1. Er2O2(CN2) in P-3m1: r²SCAN rms thermal displacement of N atoms parallel to c at 298 K 0.073 Å, root-mean-square displacement of nitrogen perpendicular to the c axis at 298 K 0.107 Å